DFT results

Task: estimate the r2SCAN+rVV10 result for a 2-atom Bi cluster on monolayer MoTe2 (lowest flat-lying form).
Answer: minimum Bi–Bi distance within the cluster 2.68 Å, closest contact with a surface Te atom 3.66 Å, cluster charge by Bader (QTAIM) partitioning 0.06 e, net spin magnetisation of the cluster by Hirshfeld partitioning 0.0 Bohr magnetons and cluster/support interaction energy with the isolated cluster kept at its adsorbed geometry (positive for attraction) 0.45 eV